| compound | system | method | remark | relative enthalpy ΔH at 298 K (isolated reactants taken as zero) [kJ mol⁻¹] |
|---|---|---|---|---|
| the reactant complex of the gas-phase protolysis GaF3 + H2O2 → Ga(OOH)F2 + HF | singlet | ωB97M-V//ωB97X-D3(BJ) | not checked against measurements | -101.2 |
| the reactant complex of the gas-phase oxidative addition NbCp(CO)3 + HI → NbHCpI(CO)3 | singlet | r²SCAN-D4//ωB97X-D3(BJ) | not checked against measurements | -77.9 |
| the product complex of the gas-phase abstraction Ru(acac)3 + OH → Ru(CH3C(O)CHC(CH2)O)(acac)2 + H2O | triplet; acac: acetylacetonate | PBE0-D3(BJ)//ωB97X-D3(BJ) | not checked against measurements | -137.5 |
| precursor complex of the gas-phase O-atom transfer CoCl2 + N2O → CoOCl2 + N2 | multiplicity = 4 | PW6B95-D3(BJ)//ωB97X-D3(BJ) | not checked against measurements | -24.6 |
| post-reaction complex of the abstraction Si(OCH3)4 + F → Si(OCH2)(OCH3)3 + HF in the gas phase | doublet state | ωB97M-V//ωB97X-D3(BJ) | not checked against measurements | -191.3 |
| the reactant complex of the gas-phase ligand exchange SnH(CH3)3 + BH3 → SnH2(CH3)2 + BH2CH3 | singlet | r²SCAN-D4//ωB97X-D3(BJ) | not checked against measurements | -92.4 |
| pre-reactive complex for the protonolysis reaction RuF5 + H2O2 → Ru(OOH)F4 + HF in the gas phase | multiplicity = 4 | PBE0-D3(BJ)//ωB97X-D3(BJ) | not checked against measurements | -57.8 |
| pre-reaction complex of the gas-phase ligand exchange Mo(CH3)Cl4 + Al(CH3)3 → Mo(CH3)2Cl3 + Al(CH3)2Cl | doublet state | ωB97M-V//ωB97X-D3(BJ) | not checked against measurements | -36.4 |
| the reactant complex of the gas-phase ligand exchange TiH2Br2 + AlH3 → TiH3Br + AlH2Br | singlet | PW6B95-D3(BJ)//ωB97X-D3(BJ) | not checked against measurements | -162.3 |
| product-side complex in the gas-phase protolytic ligand exchange PtF6 + CH3CH2OH → Pt(CH3CH2O)F5 + HF | S = 1 | r²SCAN-D4//ωB97X-D3(BJ) | not checked against measurements; strong spin-orbit coupling is left out | -159.0 |
| product complex of the gas-phase protolysis Ru(Me-amd)2(CO)2 + H2O2 → Ru(Me-amd)(OOH)(CO)2 + HMe-amd | singlet; HMe-amd: N,N'-dimethylacetamidine, Me-amd: N,N'-dimethylacetamidinate | PW6B95-D3(BJ)//ωB97X-D3(BJ) | not checked against measurements | -60.2 |
| product complex for the gas-phase ligand-exchange reaction MoOF4 + Al(C2H5)3 → MoO(C2H5)F3 + Al(C2H5)2F | singlet state | PBE0-D3(BJ)//ωB97X-D3(BJ) | not checked against measurements | -196.1 |